First-principles data

## Pd3AsSe (space group C2/m), (100) surface, 15.3 Å film
LDA results
N(E) within ~0.2 eV of E_F: 0.525 states/eV per atom

## Pt4CuSn (space group C2/m), (100) surface, 4.4 Å film
HSE06 results
remark: doubtful
N(E) within ~0.2 eV of E_F: 0.719 states/eV per atom

## monoclinic Ag2Al (space group C2/c, No. 15)
r²SCAN results
N(E) within ~0.2 eV of E_F: 0.294 states/eV per atom

## cubic AgInBi (space group F-43m, No. 216), (1 1 0)-oriented surface, 4.8 Å film
r²SCAN+SOC results
remark: doubtful
N(E) within ~0.2 eV of E_F: 0.568 states/eV per atom

## tetragonal LaHf2Ir2 (space group I4/mmm, No. 139), (1 0 0)-oriented surface, 4.5 Å film
HSE06 results
N(E) within ~0.2 eV of E_F: 0.813 states/eV per atom

## orthorhombic Hf3Ti2In (space group Cmmm, No. 65), (0 1 0)-oriented surface, 6.6 Å film
PBEsol results
N(E) within ~0.2 eV of E_F: 2.040 states/eV per atom

## Ti4InGa (space group C2/m), (100) surface, 13.5 Å film
r²SCAN results
N(E) within ~0.2 eV of E_F: 1.191 states/eV per atom

## tetragonal LaIr2Al2 (space group P4/nmm, No. 129)
HSE06 results
N(E) within ~0.2 eV of E_F: 0.347 states/eV per atom

## tetragonal Nb3Ir4Zn (space group P4/mmm, No. 123)
SOGGA results
N(E) within ~0.2 eV of E_F: 0.811 states/eV per atom

## Rb2NiBr4Cl2 (space group I4/mmm)
r²SCAN+rVV10 results
N(E) within ~0.2 eV of E_F: 0.133 states/eV per atom

## Ca2Fe2Ge2N (space group C2/m), (010) surface, 9.8 Å film
r²SCAN results
N(E) within ~0.2 eV of E_F: 0.630 states/eV per atom

## PdNi4 (space group I4/m)
PBEsol results
N(E) within ~0.2 eV of E_F: 1.641 states/eV per atom
DOS spin polarization near E_F: -80.98 %
Voigt–Reuss–Hill shear modulus: 90.74 GPa
aggregate Young's modulus Y (VRH): 239.4 GPa
elastic modulus C11: 324.1 GPa
elastic modulus C12: 152.0 GPa

## hexagonal FeCo7 (space group P-6m2, No. 187)
r²SCAN results
N(E) within ~0.2 eV of E_F: 0.738 states/eV per atom
DOS spin polarization near E_F: -66.16 %
maximum local spin moment: 2.811 μB

## tetragonal MnPd8 (space group I4/mmm, No. 139), (1 1 0)-oriented surface, 11.6 Å film
mBEEF results
N(E) within ~0.2 eV of E_F: 0.871 states/eV per atom
DOS spin polarization near E_F: -26.48 %
maximum local spin moment: 4.185 μB

## rhombohedral LaPdAuAg (space group R3m, No. 160), (11-20)-oriented surface, 11.5 Å film
r²SCAN results
N(E) within ~0.2 eV of E_F: 0.410 states/eV per atom

## ZrNiGe (space group P4/nmm), (001) surface, 12.8 Å film
r²SCAN results
N(E) within ~0.2 eV of E_F: 0.401 states/eV per atom

## CoNiGe, thin (10-10)-oriented layer, about 11 Å thick (on the ordered crystal's own axes), with Ru for the outermost Co
HSE06 results
N(E) within ~0.2 eV of E_F: 0.238 states/eV per atom
DOS spin polarization near E_F: -20.59 %
maximum local spin moment: 1.678 μB

## tetragonal ScNi2Cu4 (space group I4/mmm, No. 139), (1 0 1)-oriented surface, 11.2 Å film
LDA results
N(E) within ~0.2 eV of E_F: 0.638 states/eV per atom

## orthorhombic ZrPd2Cu (space group Pmmn, No. 59)
PBEsol results
N(E) within ~0.2 eV of E_F: 0.407 states/eV per atom

## monoclinic Hf5CN4 (space group C2/m, No. 12), (1 0 0)-oriented surface, 9.2 Å film
PBEsol results
N(E) within ~0.2 eV of E_F: 0.283 states/eV per atom

## orthorhombic BaSrGe3 (space group Cmcm, No. 63), (1 0 0)-oriented surface, 9.7 Å film
PBEsol results
N(E) within ~0.2 eV of E_F: 0.521 states/eV per atom

## tetragonal Zr2NbBi (space group P4/mmm, No. 123), (1 1 0)-oriented surface, 12.9 Å film
HSE06 results
N(E) within ~0.2 eV of E_F: 0.558 states/eV per atom

## tetragonal ordered Hf0.4Zr0.4Ti0.2N (space group I4mm, No. 107)
HSE06 results
N(E) within ~0.2 eV of E_F: 0.303 states/eV per atom

## Ta2AuAl, (110) film, about 8 Å thick, with In for the outermost Al
HSE06 results
N(E) within ~0.2 eV of E_F: 0.532 states/eV per atom

## monoclinic Ir2NiGe4 (space group C2/m, No. 12)
r²SCAN+rVV10 results
N(E) within ~0.2 eV of E_F: 0.321 states/eV per atom

## trigonal V3CoNi2Si3 (space group P3m1, No. 156)
HSE06 results
N(E) within ~0.2 eV of E_F: 0.385 states/eV per atom

## hexagonal BaRh2Sn (space group P63/mmc, No. 194), (10-10)-oriented surface, 11.8 Å film
PBEsol results
N(E) within ~0.2 eV of E_F: 0.757 states/eV per atom

## hexagonal NbS2 (space group P-6m2, No. 187), atomically thin sheet, 1 layer
vdW-DF-C09 results
N(E) within ~0.2 eV of E_F: 0.905 states/eV per atom

## orthorhombic V2MoGe6 (space group C222, No. 21), (0 0 1)-oriented surface, 6.6 Å film
r²SCAN results
N(E) within ~0.2 eV of E_F: 0.786 states/eV per atom
DOS spin polarization near E_F: 23.82 %
maximum local spin moment: 1.823 μB

## orthorhombic CuGe2P3 (space group Imm2, No. 44), (0 1 0)-oriented surface, 11.3 Å film
r²SCAN+rVV10 results
N(E) within ~0.2 eV of E_F: 0.144 states/eV per atom

## V4GaS8 (space group F-43m), (001) surface, 9.5 Å film
PBEsol results
N(E) within ~0.2 eV of E_F: 0.618 states/eV per atom

## cubic MgHfCuZn (space group F-43m, No. 216), (1 1 0)-oriented surface, 4.5 Å film
r²SCAN results
N(E) within ~0.2 eV of E_F: 0.568 states/eV per atom